compound	space group	case	functional	remark	result
triclinic Al$_{2}$AgCuSe$_{2}$Te$_{2}$	P1	-	r2SCAN	-	lowest optical phonon at the zone centre (negative if imaginary) 44.58 cm⁻¹
AgCuIn₂Te₄	I-4, No. 82	-	PBEsol	-	lowest optical phonon at the zone centre (negative if imaginary) 39.47 cm⁻¹; mean lattice thermal conductivity at 300 K 4.127 W/(m K); lattice thermal conductivity across the c axis at 300 K 4.134 W/(m K); lattice thermal conductivity along the c axis at 300 K 4.113 W/(m K); mean lattice thermal conductivity at 300 K with a single isotope of each element 4.153 W/(m K)
orthorhombic Sc$_{4}$As$_{3}$S	Cmmm	biaxially strained by -1% in the (001) plane	PET-MAD-S 1.6 (machine-learned potential)	-	lowest optical phonon at the zone centre (negative if imaginary) 102.2 cm⁻¹
FeGaSi	F-43m	on the lattice of FeGaGe	HSE06	doubtful: the cells may be in different spin or electronic states, so their differences needn't come from the stated change	lowest optical phonon at the zone centre (negative if imaginary) 215.3 cm⁻¹
hexagonal SnNi	P6$_{3}$/mmc	lattice parameters set to IrSn values	r2SCAN	-	lowest optical phonon at the zone centre (negative if imaginary) 101.5 cm⁻¹
trigonal W$_{4}$Se$_{5}$Te$_{3}$	P3m1	+3% strain applied along the [1$\bar{1}$00] axis	rVV10	-	lowest optical phonon at the zone centre (negative if imaginary) 13.23 cm⁻¹
rhombohedral Ga$_{2}$In$_{2}$S$_{3}$Se	R3m	biaxially strained by -1% in the (0001) plane	r2SCAN+D3(BJ)	-	lowest optical phonon at the zone centre (negative if imaginary) 20.42 cm⁻¹
scheelite-type MoBaO$_{4}$	I4$_{1}$/a	-	PBEsol	-	lowest optical phonon at the zone centre (negative if imaginary) 74.81 cm⁻¹; mean lattice thermal conductivity at 300 K 2.294 W/(m K); lattice thermal conductivity across the c axis at 300 K 2.415 W/(m K); lattice thermal conductivity along the c axis at 300 K 2.053 W/(m K); mean lattice thermal conductivity at 300 K with a single isotope of each element 2.309 W/(m K)
CsHO	Cmc21	+1.5% biaxial strain in the (001) plane	PBEsol	-	lowest optical phonon at the zone centre (negative if imaginary) 55.51 cm⁻¹; mean electronic relative permittivity 3.094; long-wavelength refractive index (mean over directions) 1.759
monoclinic Ta$_{6}$C$_{5}$	C2/m	(001) in-plane biaxial strain of +2%, no out-of-plane cell relaxation	r2SCAN	-	lowest optical phonon at the zone centre (negative if imaginary) 102.0 cm⁻¹
trigonal Hg$_{5}$Pb$_{3}$S$_{6}$Se$_{2}$	P3m1	lattice parameters set to Cd$_{3}$Hg$_{5}$S$_{6}$Se$_{2}$ values	PET-OMat-S (machine-learned potential)	-	lowest optical phonon at the zone centre (negative if imaginary) -37.58 cm⁻¹
Co3Rh	Pm-3m	on the lattice of Ir3Rh	r2SCAN	-	lowest optical phonon at the zone centre (negative if imaginary) 120.9 cm⁻¹
trigonal KCsSbF$_{6}$	P3m1	-	HSE06	-	lowest optical phonon at the zone centre (negative if imaginary) 23.79 cm⁻¹
GaSbSeTe2	C2/m	-	r2SCAN+D3(BJ)	-	lowest optical phonon at the zone centre (negative if imaginary) 20.43 cm⁻¹
rhombohedral Ag$_{8}$SF$_{6}$	R$\bar{3}$	-	SG4	-	lowest optical phonon at the zone centre (negative if imaginary) 23.47 cm⁻¹
rhombohedral Nb$_{2}$TiSi$_{2}$C$_{5}$	R3m	-	r2SCAN	-	lowest optical phonon at the zone centre (negative if imaginary) 67.88 cm⁻¹